First-principles data

Formula, Case, Theory, Remark, Total spin population on the C atoms [electrons], Total spin population on the Fe atoms [electrons], Total spin population on the Si atoms [electrons]
4H-carborundum, "Fe dopant on a Si site (Fe(Si)), 4H polytype, charge +2, spin 1, on the hexagonal site of Si, about C3v symmetry", HSE, may be spin-contaminated, -0.97, 2.83, 0.14